Simulation summary

| Formula | Space group | Functional | Bulk modulus B<sub>0</sub> [GPa] |
|---|---|---|---|
| half-Heusler ZrNiGe | F-43m | r2SCAN | 150 |
| Ir<sub>4</sub>OsPtSb<sub>6</sub>Ta<sub>3</sub>Y<sub>3</sub> | Pmm2 | r2SCAN | 145 |
| MgFe2PdO6 | R3 | r2SCAN+U | 196 |
| LiAg2SbS4 | I-42m | r2SCAN | 42 |